Crystal & Symmetry & Theory & Result \\
\hline
VMnRh$_{4}$Ga$_{2}$ & P4/mmm & r2SCAN meta-GGA & average volume per atom 13.7 Å³/atom \\
nickel digermanide (NiGe$_{2}$) & C2/m & r2SCAN meta-GGA & Ni 3d electron count per atom (filled states) 8.9; normalized first moment of the occupied Ni 3d projected density of states about E$_{F}$ -2.69 eV; Ge 4s electron count per atom (filled states) 1.5; normalized first moment of the occupied Ge 4s projected density of states about E$_{F}$ -8.71 eV; Ge 4p electron count per atom (filled states) 2.6; normalized first moment of the occupied Ge 4p projected density of states about E$_{F}$ -4.48 eV \\
Sr4Pd3Sn & Pmm2 & r2SCAN meta-GGA & V$_{zz}$ at the Sn nucleus 8.16 ×10²¹ V/m²; η$_{Q}$(Sn) 0.82 \\
SrCuAtO$_{6}$ & P312 & r²SCAN+U & NN Cu–O separation 1.99 Å; NN At–O separation 2.00 Å; NN Sr–O separation 2.54 Å \\
Lu$_{2}$Te$_{5}$O$_{13}$ & P$\bar{1}$ & r²SCAN+rVV10 & Te 5p electron count per atom (filled states) 1.9; centre of gravity of the occupied Te 5p states with respect to the top of the valence band -4.35 eV; O 2p electron count per atom (filled states) 5.0; centre of gravity of the occupied O 2p states with respect to the top of the valence band -2.80 eV \\
Pd$_{2}$CuAu$_{3}$In$_{3}$ & P$\bar{6}$2m & r2SCAN meta-GGA & C$_{11}$ 157 GPa; C$_{12}$ 135 GPa; C$_{13}$ 103 GPa; C$_{33}$ 136 GPa; C$_{44}$ 19.4 GPa \\
BaLaAlO4 & P21/m & r2SCAN meta-GGA & La NQCC (absolute value) 61.7 MHz; max. NQR freq. (La) 12.2 MHz; V$_{zz}$ at the Al nucleus -1.10 ×10²¹ V/m²; η$_{Q}$(Al) 0.46; Al NQCC (absolute value) 3.89 MHz; max. NQR freq. (Al) 1.13 MHz \\
Cd$_{3}$In$_{2}$Se$_{3}$S$_{3}$ & R3 & r²SCAN+rVV10 & average volume per atom 27.7 Å³/atom \\
BaPtAs$_{2}$ & P2/m & r²SCAN+rVV10 & NN Pt–As separation 2.51 Å; NN Ba–Pt separation 3.16 Å \\
MgNiSn & Pnma & r2SCAN meta-GGA & Ni NQCC (absolute value) 9.79 MHz; max. NQR freq. (Ni) 5.21 MHz; V$_{zz}$ at the Sn nucleus 16.4 ×10²¹ V/m²; η$_{Q}$(Sn) 0.66 \\
Y2NbNi9 & P4/mmm & r2SCAN meta-GGA & ħω_p 3.15 eV; square root of the mean-square Fermi velocity 5.09 ×10⁵ m/s; ρ·λ 28.1 ×10⁻¹⁶ Ω m²; lowest Drude plasma frequency 3.08 eV; maximum plasma frequency 3.19 eV; product of bulk resistivity and mean free path (ρ$_{0λ}$) along the optimal axis 25.6 ×10⁻¹⁶ Ω m² \\
Ba$_{2}$GaAsO & P2$_{1}$/m & HSE06 hybrid DFT & calculated lowest direct bandgap 0.49 eV; calculated E$_{gap}$ with SO coupling 0.33 eV; calculated SOC-corrected minimum direct gap 0.49 eV \\
silver hexafluorogermanate (Ag$_{2}$GeF$_{6}$) & P2$_{1}$/c & r2SCAN meta-GGA & NN Ge–F separation 1.80 Å; NN Ag–F separation 2.44 Å \\
Ti$_{4}$AlGe$_{7}$ & I$\bar{4}$m2 & r2SCAN meta-GGA & imaginary part of the interband dielectric function at 3 eV 22; imaginary part of the interband dielectric function at 5 eV 15 \\
graftonite-type Mn3(PO4)2 & P21/c & HSE06 hybrid DFT & calculated bandgap energy 4.28 eV \\
Li$_{3}$Ce$_{2}$NpS$_{6}$ & C2/m & r2SCAN meta-GGA & NN Li–S separation 2.75 Å; NN Np–S separation 2.81 Å; NN Ce–S separation 2.85 Å \\
Sc10Ga3Bi3 & P-62m & r2SCAN meta-GGA & total spin mag. moment incl. SO coupling 1.15 μB per formula unit \\
HfNbSi & P4/nmm & r2SCAN meta-GGA & color coordinate L* 76; CIELAB a* (+ red, − green) 3; CIELAB b* -3; colour coordinate C* (CIELAB) 4 \\
C14H10BrN3 & Cc & r²SCAN+rVV10 shifted to the HSE06 gap & RI (long-wavelength limit) 1.99; electronic part of the relative permittivity (ε$_{el}$) 3.98; refractive index at a wavelength of 589 nm 2.27; birefringence in the long-wavelength limit 0.668; birefringence (λ = 589 nm) 1.034; absorption threshold for vertical transitions at α = 1 μm⁻¹ 2.56 eV \\
LiZnInF$_{6}$ & P4$_{2}$nm & r2SCAN meta-GGA & E$_{form}$ -2.83 eV/atom \\
YAu$_{8}$Al$_{4}$ & I4/mmm & r2SCAN meta-GGA & V$_{zz}$ at the Y nucleus 6.43 ×10²¹ V/m²; η$_{Q}$(Y) 0.00; V$_{zz}$ at the Al nucleus -0.82 ×10²¹ V/m²; η$_{Q}$(Al) 0.94; Al NQCC (absolute value) 2.91 MHz; max. NQR freq. (Al) 0.779 MHz \\
Cs$_{2}$TlAg$_{2}$Br$_{7}$ & I4/mmm & r²SCAN+rVV10 & imaginary part of the interband dielectric function at 3 eV 0.14; imaginary part of the interband dielectric function at 5 eV 1.2 \\
C$_{16}$H$_{13}$NO$_{7}$Zn & P$\bar{1}$ & r²SCAN+rVV10 & mass density 1.88 g/cc \\
Zr6O2N & Pnnm & r2SCAN meta-GGA & color coordinate L* 75; CIELAB a* (+ red, − green) 0.00; CIELAB b* 2; colour coordinate C* (CIELAB) 2 \\
Pd2Ag4Au5 & C2/m & r2SCAN meta-GGA & Pd 4d projected DOS at the Fermi level (states/eV per Pd atom) 0.40; Ag 4d projected DOS at the Fermi level (states/eV per Ag atom) 0.038; Au 5d projected DOS at the Fermi level (states/eV per Au atom) 0.085 \\
C14 Laves phase CsNa$_{2}$ & P6$_{3}$/mmc & r2SCAN meta-GGA & real part of the dielectric function at 633 nm -4.9; absorptive part ε$_{2}$ of the complex permittivity for 633 nm light 2.0 \\
Rb$_{5}$AgO$_{2}$S & P4/mmm & r²SCAN+rVV10 & electron effective mass m* 1.20 m0 \\
LiBaLuO$_{3}$ & Cmcm & r2SCAN meta-GGA & V$_{zz}$ at the Li nucleus -0.088 ×10²¹ V/m²; η$_{Q}$(Li) 0.28; Li NQCC (absolute value) 0.086 MHz; max. NQR freq. (Li) 0.043 MHz; V$_{zz}$ at the Ba nucleus 10.3 ×10²¹ V/m²; η$_{Q}$(Ba) 0.27 \\
Y$_{8}$Ge$_{3}$PS$_{4}$ & R$\bar{3}$m & r2SCAN meta-GGA & ρλ along the worst axis 42.4 ×10⁻¹⁶ Ω m² \\
VOF2 & P1 & r²SCAN+U shifted to the HSE06 gap & absorption threshold for vertical transitions at α = 1 μm⁻¹ 3.15 eV; calculated onset energy in excess of the band gap E$_{g}$ 0.08 eV; absorption threshold for vertical transitions at α = 10 μm⁻¹ 3.49 eV; direct absorption coefficient at 589 nm 0.00 per μm; ideal solar conversion efficiency of a 0.5 micron thick PV cell without phonon-assisted absorption 2.9 % \\
Rb6Si10O23 & Amm2 & r2SCAN meta-GGA & r²SCAN bandgap excluding SOC 5.02 eV \\
LaCuNb$_{2}$O$_{7}$Br & P4/mmm & r²SCAN+U & net magnetization 0.00 μ_B/atom \\